Computed values

1. AsAuK2 (#63), +1% biaxial strain parallel to (001): DFT-PBE cell volume per atom 31 Å³/atom
2. B3N4Sc (#25): rev-vdW-DF2 cell volume per atom 11 Å³/atom